With DFT-r2SCAN, we obtain for B at the [1-210](10-11) STGB in hcp Ru (tilt axis [1-210], boundary plane (10-11)) (X_Ru substitutional at the GB, distance to GB plane 1.9 Å, one X atom per 0.66 nm²) (remark: this method missed its lab check) a segregation energy from an interstitial site in bulk Ru (negative if bound) of 0.70 eV.